| formula | symmetry | functional | B_0 [GPa] |
|---|---|---|---|
| La2NbVO6 | P21/c | r2SCAN | 165 |
| Ni7CuGe2Si2 | Pm | r2SCAN | 192 |
| TaAlC2 | #194 | r2SCAN | 255 |
| Hg4CdTe5 | #4 | r2SCAN+rVV10 | 18 |